At the DFT-LDA level, t-phase ZrO2 (space group P42/nmc) with 6.25 cation% Si and 6.25 cation% Sn (stress-free, one quasi-random Zr28Si2Sn2O64 cell) (remark: not checked against measurements) shows a shortest pseudocubic lattice parameter of 5.011 Å, an intermediate pseudo-cubic cell parameter of 5.022 Å and a longest edge of the pseudocubic cell of 5.145 Å.
According to r2SCAN meta-GGA, an O atom (bonded to 2 Ga and 2 Zn; 3.49 Å from the defect) at an O vacancy (charge +2; the missing O was bonded to 2 In and 1 Zn; nearest metals In at 2.2 Å, In at 2.5 Å, Zn at 2.7 Å, Ga at 3.4 Å and Ga at 3.5 Å) in amorphous 1:3:2 indium-gallium-zinc oxide (remark: such values missed their lab check; a learned potential made the glass; includes a lasting rearrangement of the glass) has an oxygen-17 quadrupolar coupling C_Q of -2.32 MHz and an electric-field-gradient (EFG) asymmetry η of 0.37.
At the scalar-relativistic r2SCAN level, an isolated pair of neutral Sn and Cs atoms (lowest electronic state found, the interaction energy over the bare nuclei's repulsion) (remark: not checked against measurements) shows a screening function χ at an internuclear separation of 2.4 Å of 9.33e-05, a screening function χ at an internuclear separation of 2.6 Å of 1.44e-05, a screening function χ at an internuclear separation of 2.8 Å of -5.51e-05 and a screening function χ at an internuclear separation of 3 Å of -0.000101.
According to r2SCAN meta-GGA, layered hexagonal (held flat) Zn0.67Mg0.33O with uncompensated vacancies on 2.08% of the O sites (stress-free, one quasi-random Zn32Mg16O47 cell) (remark: not checked against measurements) has an energy difference from the wurtzite phase, E − E_wurtzite of 57.1 meV per formula unit.
According to LAK on r2SCAN geometries, an O atom (bonded to 3 In and 1 Ga; 2.39 Å from the defect) at an O vacancy (charge +2; the missing O was bonded to 1 In and 2 Ga; nearest metals Ga at 2.1 Å, In at 2.2 Å, Ga at 2.4 Å, Zn at 3.0 Å and Ga at 3.0 Å) in amorphous InGaZnO4 (cooled at 270 K/ps) (remark: such values missed their lab check; a learned potential made the glass; includes a lasting rearrangement of the glass) has an oxygen-17 quadrupolar coupling C_Q of -1.79 MHz.
According to DFT (PBEsol), magnesium-doped HfO2, monoclinic P21/c polymorph, 3.12% cation-site substitution, 1.56% of O sites vacant as compensation (clamped to the polar phase's (001) plane at +2% biaxial strain, in its own lowest orientation, one quasi-random Hf31MgO63 cell) (remark: not checked against measurements) has a shortest pseudocubic lattice parameter of 5.116 Å, an intermediate pseudo-cubic cell parameter of 5.117 Å and a longest edge of the pseudocubic cell of 5.325 Å.
At the HSE06+rVV10 on r2SCAN+rVV10 geometries level, one Ti atom on free-standing monolayer h-BN with a single B vacancy whose 3 rim atoms are replaced by O (remark: not checked against measurements) shows a through-sheet diffusion barrier from where the atom lands of 1.77 eV.
At the r2SCAN meta-GGA level, a Ga atom (neighbours O at 1.84, 1.85, 1.88 and 1.89 Å; nearest metal Ga at 3.14 Å; 4.55 Å from the defect) at an O vacancy (charge +1; the missing O was bonded to 1 In and 1 Ga; nearest metals Ga at 1.9 Å, In at 1.9 Å, Ga at 2.7 Å, Zn at 3.0 Å and Ga at 3.6 Å) in amorphous 1:4:1 indium-gallium-zinc oxide (remark: not checked against measurements; a learned potential made the glass; this method's Ga and In couplings were 30 to 70% too small in two measured radicals; the isotropic part lacks core polarization; this form is never the stable one in HSE06) shows an A_iso(⁶⁹Ga) of 45.4 MHz, a ⁶⁹Ga hyperfine tensor principal component with the smallest absolute value of 43.3 MHz, a principal ⁶⁹Ga HFCC (middle in magnitude) of 43.5 MHz and a principal value of A(⁶⁹Ga) with the largest magnitude of 49.5 MHz.
At the one-shot HSE06 on r2SCAN+rVV10 orbitals and geometries level, a free-standing (011) slab of polar orthorhombic (Pca21) Hf0.5Zr0.5O2 with 8 cation layers (polar axis c, Hf and Zr in alternate planes, with 4 H2O taken up on each face and 1 × (H⁺ taken off on the positive face and H⁺ added on the negative face) per 37 Å² cell) (remark: not checked against measurements) shows a γ_surf (mean of both faces, relative to the crystal and free H2O at 0 K) of -0.32 J/m², a relative energy (references: bulk monoclinic P21/c and free H2O, 0 K) of -26.7 meV per cation and an E_rel of the parent crystal (reference: bulk monoclinic P21/c) of 66.1 meV per cation.
According to r2SCAN meta-GGA, boron at the Σ3 (111) coherent twin boundary with a [1-10] tilt axis in fcc copper (1.51 solute atoms per nm²) (remark: this method missed its lab check; the solute's site lies off the boundary plane) has a minimum segregation energy over all sites, relative to the most stable bulk Cu site (negative if bound) of 0.01 eV.
According to rev-vdW-DF2, scission of surface-bound AlH(CH2CHCH2) into surface-bound AlH and CH2CHCH2 on the Al/Ir termination of IrAl(110) (remark: this method puts whole depositions too far uphill) has a ΔE of reaction with adsorbates at infinite separation of -0.23 eV.
According to B2GP-PLYP-D3(BJ)//ωB97X-D3(BJ), gaseous SiCpF (name: (cyclopentadienyl)fluorosilicon) (remark: not checked against measurements) has a vertical ionization potential of 9.08 eV and an adiabatic ionization energy (AIE) of 8.29 eV.
At the LC-ωPBE-D3(BJ)/SMD//B3LYP-D4 level, the aqueous cleavage of the Ge-Ge bond of GeH3-GeH3 (a cluster model of germanium) by OH⁻ (3 further explicit waters, etchant at 1 mol/L, direct path with no adduct) (remark: this method missed its lab check; the change with temperature is unreliable; ωB97M-V's barriers for Ge and SiGe are far above those from measured etch rates) shows a common logarithm of the transition-state theory (TST) rate per bond per second in 1 molar etchant at 80 °C of -5.3.
According to r2SCAN meta-GGA, a near-interfacial silicon vacancy in a SiO2/Si0.75Ge0.25 heterostructure ((001) orientation, Si0.75Ge0.25 strained in plane to match silicon) (8.9 Å into the Si0.75Ge0.25 from interface 2, at a site bonded to 1 Ge + 3 Si) (remark: one site in one model; a nearby site is lower; a lower state of another sort isn't counted; not converged with the cell's size; the same calculation in HSE06 missed its lab check) has a defect transition level (0/-1) above E_V of Si0.75Ge0.25 of 0.21 eV and a defect transition level (-1/-2) above E_V of Si0.75Ge0.25 of 0.38 eV.
At the r2SCAN+rVV10 level, a 3-layer stack of InSe in AbbA CaaC AccA stacking (sites lettered from the bottom, anions in capitals) (remark: not checked against measurements) shows a share of the CBM partial charge density in layer 2 from the bottom of 39 % and a share of the CBM partial charge density in layer 3 from the bottom of 29 %.
At the r2SCAN meta-GGA level, a vacancy of O next to a vacancy of Y in cubic Y2O3 (Ia-3) (in its lowest form at each charge) (remark: the supercell may bias an open shell's anisotropy; not checked against measurements) shows a minimum dE_f/dε over defect orientations for biaxial tensile strain in the (001) plane, q = -2, E_F at the VBM of -103 meV/%, a (dE_f/dε_∥)_max over orientations, (001) biaxial strain, tension positive, q = -2, E_F = E_VBM of -70 meV/%, a lowest slope of formation energy vs. tensile strain among defect orientations, uniaxial stress along [110], charge -2, Fermi level at the valence band maximum of -79 meV/% and a formation energy change per unit tensile strain under [110] uniaxial stress, highest value over orientations, q = -2, E_F at the valence band maximum of 9 meV/%.
According to r2SCAN meta-GGA, polar orthorhombic (Pca21) HfO2 with Al on 6.25% of the cation sites and compensating vacancies on 1.56% of the O sites ((001) film at -3% biaxial strain, one quasi-random Hf30Al2O63 cell, uniform polarization reversal with oxygen crossing the cation planes, through Pbcm) (remark: the same calculation in r2SCAN+rVV10 missed its lab check; real films switch at far lower fields) has an ideal coercive field from the steepest point of the switching energy profile, forward of 18.0 MV/cm and an intrinsic coercive field from the maximum slope of the switching path, backward of 14.0 MV/cm.
At the r2SCAN+rVV10 level, one Bi atom on free-standing pristine monolayer GaS (at the transition state for passing through) shows a distortion energy of the sheet of 5.14 eV.
At the ωB97M-V//ωB97X-D3(BJ) level, gaseous Ir(allyl)2 (name: bis(allyl)iridium) (remark: not checked against measurements; spin-contaminated) shows a vertical ionization potential of 7.44 eV.
At the LAK + Landauer transport level, the Σ3 (111)[1-10] symmetric tilt grain boundary in bcc Nb (remark: the same calculation in r2SCAN missed its lab check; a lower structure of the clean boundary exists) shows an AR of 0.449 fΩ m², a R̄ of 45.4 % and a Landauer–Büttiker conductance per unit area of 1.011 ×10¹⁵ S/m².
At the PBE0-D3(BJ) on r2SCAN+rVV10 geometries level, the reaction Si-O + H2O → Si-OH + H-O of one molecule with one Si-O bond in a-Y2Si2O7 (at one 1.66 Å bond picked as typical, with the attacked Si bonded to 4 O, and the leaving O to 1 Si and 2 Y at angles of 99° and 126° to the bond) (remark: barely checked against measurements; a learned potential made the glass; other bonds change too; probably about 0.2 eV too low, to judge by coupled cluster on molecules; the search is unsure in glasses with a metal; includes the molecule's move from another atom, where it may react more easily; a higher saddle may lie on the way) shows a reaction barrier measured from the molecule's most stable state beside the bond of 0.56 eV.
According to r2SCAN meta-GGA, an O-on-P substitution in GaP (in its lowest form at each charge) (remark: not checked against measurements) has a minimum principal component of the elastic dipole tensor, charge state -1, Fermi level at the valence band maximum (positive for expansion) of -15.2 eV, an intermediate principal value of the force dipole tensor (elastic dipole, positive for dilation of the crystal) in the -1 charge state, E_F at the valence band top of -10.9 eV and a P_1 in the -1 charge state for E_F = E_v (elastic dipole principal values ordered P_1 ≥ P_2 ≥ P_3, positive for dilatation of the crystal) of 0.5 eV.
According to transition-state theory on ωB97M-V//r2SCAN+rVV10 with a CCSD(T) cluster correction, the etch step (*Si)2(*SiH)SiH + HF(g) + H2O(g) → (*Si)2(*SiH)SiF + H2(g) + H2O(g) (HF replacing H, with H2O as the proton's relay) on Si(100) 2×1 with both atoms of every dimer bearing one H (1.18 nm² cell) (remark: r2SCAN+rVV10 missed its lab check on barriers) has a log10 of the unimolecular rate constant in s⁻¹ at 25 °C, adsorbed state to transition state of -11.6, a log10 of the unimolecular rate constant in s⁻¹ at 250 °C, adsorbed state to transition state of -1.6 and a log10 of the unimolecular rate constant in s⁻¹ at 600 °C, adsorbed state to transition state of 3.7.
According to r2SCAN + Boltzmann transport with a constant mean free path, Rh7Sc4Ge6 (Im-3m, no. 229) (r2SCAN structure) (remark: this method missed its lab check) has an initial slope dρ_H/dB of the ordinary Hall resistivity at 295 K (negative if electron-like) of 4.76 ×10⁻¹⁰ m³/C.